DFT results

Task: estimate the GFN1-xTB (tight binding) result for B$_3$N$_2$P (Imm2, orthorhombic) (sheared by +1.5% between the [001] and [100] axes).
Answer: lowest Γ-point phonon frequency excluding acoustic modes (imaginary reported as negative) 352.1 cm^-1

Q: What does PBE give for Pb$_2$BiTaO$_6$ (P4/mmm, tetragonal)?
A: The formation energy per atom is -1.5 eV per atom.